Calculated properties

Compound	Space group	Functional	Remark	Highest zone-center phonon [cm-1]
scandium(III) selenide	C2/m, #12	r²SCAN+D3(BJ)	without LO-TO splitting	306
ordered Hf0.75Ti0.25O2	C2/m, #12	r2SCAN	without LO-TO splitting	806